Calculated properties

Crystal; Symmetry; System; Functional; Outward displacement of the outermost Y atoms relative to the slab centre [Å]
(1 1 0) YCr₄C₄ surface; #87; a half-occupied layer of Y termination above C; r²SCAN; -0.25